Computed values

| compound | system | theory | remark | result |
|---|---|---|---|---|
| chlorine-doped 2H-WS₂ (P63/mmc) at a doping level of 7.7×10²⁰ atoms/cm³ (2.08% S-site substitution) | bulk, neutral dopants in a periodic supercell, pristine r2SCAN+rVV10 lattice constants, 3m site symmetry, SOC neglected | r2SCAN on r2SCAN+rVV10 geometries | the same calculation in HSE06 missed its lab check; another form is close in energy, and other methods may prefer it | optical effective mass along c (undoped host with as many electrons in rigid bands) 0.586 m_e; optical effective mass perpendicular to c (undoped host with as many electrons in rigid bands) 0.642 m_e |
| InAlP₂:Zn (P-4m2, [Zn] = 6.8×10²⁰ cm⁻³, 6.25% of In sites) | long-range-ordered alloy, regularly spaced neutral dopants, constrained to the pristine r2SCAN cell, no SO coupling | TASK on r2SCAN geometries | the same calculation in HSE06 missed its lab check | optical effective mass along c (undoped host with as many holes in rigid bands) 0.723 m_e; optical effective mass perpendicular to c (undoped host with as many holes in rigid bands) 0.613 m_e |
| InGaZnO4 (R3m) with V on 11.1% of the Zn sites (1.4×10²¹ cm⁻³) | crystal with Ga and Zn in separate layers, periodic array of neutral dopants, at the undoped r2SCAN lattice, no spin-orbit coupling | LAK on r2SCAN geometries | the same calculation in HSE06 missed its lab check | optical effective mass along c (undoped host with as many electrons in rigid bands) 0.518 m_e; optical effective mass perpendicular to c (undoped host with as many electrons in rigid bands) 0.444 m_e |
| InAlP₂:Mg (P-4m2, [Mg] = 6.8×10²⁰ cm⁻³, 6.25% of In sites) | long-range-ordered alloy, regularly spaced neutral dopants, constrained to the pristine r2SCAN cell, no SO coupling | LAK on r2SCAN geometries | the same calculation in HSE06 missed its lab check | optical effective mass along c (undoped host with as many holes in rigid bands) 0.775 m_e; optical effective mass perpendicular to c (undoped host with as many holes in rigid bands) 0.668 m_e |
| InGaZnO₄ (R3m) with [Nb_In] = 7.7×10²⁰ cm⁻³ (6.25% of all In sites) | Ga and Zn in different layers, q = 0 dopant with periodic images, r2SCAN lattice of the undoped host, site point group 3m, no SOC | TASK on r2SCAN geometries | the same calculation in HSE06 missed its lab check; another form is close in energy, and other methods may prefer it; dopant states pin the Fermi level, so the carrier count is an estimate | optical effective mass along c (undoped host with as many electrons in rigid bands) 0.394 m_e; optical effective mass perpendicular to c (undoped host with as many electrons in rigid bands) 0.381 m_e |
| InAlP₂:Si (P-4m2, [Si] = 3.4×10²⁰ cm⁻³, 3.12% of Al sites) | long-range-ordered alloy, regularly spaced neutral dopants, constrained to the pristine r2SCAN cell, no SO coupling | DFT (r2SCAN) | the same calculation in HSE06 missed its lab check | optical effective mass along c (undoped host with as many electrons in rigid bands) 0.318 m_e; optical effective mass perpendicular to c (undoped host with as many electrons in rigid bands) 0.517 m_e |
| ZnO:Mo (P63mc, [Mo] = 2.6×10²¹ cm⁻³, 6.25% of Zn sites) | periodic neutral doping, host r2SCAN lattice, single mirror plane at the site, without spin-orbit coupling | LAK on r2SCAN geometries | the same calculation in HSE06 missed its lab check; another form is close in energy, and other methods may prefer it | optical effective mass along c (undoped host with as many electrons in rigid bands) 0.567 m_e; optical effective mass perpendicular to c (undoped host with as many electrons in rigid bands) 0.586 m_e |
| cerium-doped Ga₂O₃ in the α (R-3c) phase (Ce on 6.25% of Ga sites, 2.6×10²¹ Ce atoms per cm³) | neutral dopants on a regular lattice, r2SCAN cell of the dopant-free crystal, SOC off | LAK on r2SCAN geometries | the same calculation in HSE06 missed its lab check; dopant states pin the Fermi level, so the carrier count is an estimate | optical effective mass along c (undoped host with as many electrons in rigid bands) 0.289 m_e; optical effective mass perpendicular to c (undoped host with as many electrons in rigid bands) 0.283 m_e |